First-principles data

| crystal | space group | system | theory | remark | result |
|---|---|---|---|---|---|
| the gas-phase reaction MoOF4 + Si(NH2)3 → MoF4 + Si(O)(NH2)3 | - | second reactant: a molecular model of a K centre, which is a threefold Si with an unpaired electron; surface modeled: silicon nitride | ωB97X-D3(BJ) | the pair has a much lower bound form, so the molecule may stay on the site instead | ΔS_rxn at 298 K and 1 bar 29.9 J/(mol K); change in zero-point energy on reaction -4.4 kJ/mol |
| Ge(100)-(2×1) with one OH and one H on each dimer (OH all on the same side of the row) and adsorbed H₂S | - | molecularly adsorbed at 0.78 per nm² | r²SCAN+rVV10 | - | distortion energy of the surface on adsorption 0.08 eV; molecular deformation energy on adsorption 0.01 eV; interaction energy between the deformed adsorbate and the deformed surface -0.55 eV; dispersion component of the adsorption energy from the nonlocal correlation functional -0.15 eV; adsorption ΔZPE 0.06 eV; highest normal-mode wavenumber of the adsorbate in the harmonic approximation 2659 1/cm |
| B at the coincidence interface of Ir(111) with β-Si3N4(0001) | - | one solute atom per 1.60 nm², matched at 25:3 surface cells, rotated by 30°, Si3N4 strained by 3.2% and 3.2% | r²SCAN | not checked against measurements; an idealized interface, with no sites tried inside the Si3N4; the fracture surfaces are metastable; may not be fully relaxed | fracture-surface segregation energy of an interstitial solute relative to bulk Ir, solute on the Ir side (negative if bound) -1.36 eV |
| bare α-Al2O3(0001) | - | N atom (bonded to 3 C, and to Al of the surface) of intact adsorbed NMe3, coverage 0.73 per nm² | r²SCAN ΔSCF on r²SCAN+rVV10 geometries | not checked against measurements | core-level N 1s binding-energy shift (relative to N bonded to 3 C in gaseous NMe3) 1.27 eV; initial-state part of the N 1s shift (relative to N bonded to 3 C in gaseous NMe3) 2.32 eV; final-state (screening) part of the N 1s shift (relative to N bonded to 3 C in gaseous NMe3) -1.05 eV |
| nickel monoaluminide | Pm3̄m | Li_Ni center | RPBE on r²SCAN geometries | not checked against measurements | solution energy of Li relative to bulk Li and bulk Ni 0.90 eV |
| baddeleyite-type hafnia | - | Taᵢ center, charge +2, spin 1/2, about C1 symmetry, nucleus: Ta with 7 O at 2.07 to 2.39 Å and 2 Hf at 2.54 to 2.76 Å, part of the defect and with the most spin | HSE | - | net spin within the atom's Voronoi cell 0.496 electrons; s contribution to the site's PAW-sphere spin magnetisation 0.130 electrons; site-projected net spin of p character (PAW sphere) 0.006 electrons; atomic d spin population ρd (PAW sphere) 0.423 electrons; f-orbital spin population in the atom's PAW sphere 0.002 electrons |
| NiSi2 | Fm-3m | free-standing 1.14 nm thick (110) film, 6 atomic layers, 300 K, current along [1-10] | PBEsol on rescaled r²SCAN geometries | not checked against measurements | ballistic conductance per unit width at E − EF = -0.2 eV 6.20 G₀/nm; ballistic conductance per unit width at E − EF = -0.1 eV 5.81 G₀/nm; ballistic conductance per unit width at E − EF = +0.1 eV 5.82 G₀/nm; ballistic conductance per unit width at E − EF = +0.2 eV 7.16 G₀/nm |
| Cu₂O(100) with 5.6 bridging OH/nm² (model of native copper oxide) | - | reaction BuSH → SBu* + H* (by S-H scission; BuSH = butanethiol), in-plane cell area 1.43 nm² | optB88-vdW//r²SCAN+rVV10 | not checked against measurements | ΔEr for forming the adsorbed products from the non-interacting reactants, with the surface annealed -1.63 eV |